Within r2SCAN+rVV10, rhombohedral MnW3Se8 (R-3m) is found to have an average volume per atom of 21.3 Å3/atom.

monoclinic LiNaK4B2P4 (Cm) was studied in DFT (LDA), where its average volume per atom equals 23.8 Å3/atom.

Within DFT-PBEsol, tetragonal Fe2MgB2 (I4/mmm) is found to have an average volume per atom of 9.8 Å3/atom.

Within rVV10, rhombohedral GaFe4Hf3 (R-3m) is found to have an average volume per atom of 14.8 Å3/atom.